compound	symmetry	case	method	remark	surface energy [J/m2]
tetragonal Nb₅Cu (110) surface	P4/mmm, No. 123	9.3 Å slab	rev-vdW-DF2	doubtful: it includes the strain energy of another functional's geometry	2.37
tetragonal YCu₂Ga₂ (100) surface	P4/nmm, No. 129	4.0 Å slab	LDA	-	1.54